DFT results

Task: estimate the r²SCAN result for a (100) slab of MgCu2SiSe4 (I-42m, tetragonal) (film thickness 5.7 Å) (remark: doubtful: the cells may differ in a second way, such as a distortion that only some of them made, so their differences needn't come from the stated change).
Answer: electron affinity 2.92 eV